rhombohedral BaPb2C2O6F2 (R-3m) was studied in SCAN (remark: doubtful: it includes the strain energy of another functional's geometry), where its E_f equals -2.2 eV per atom.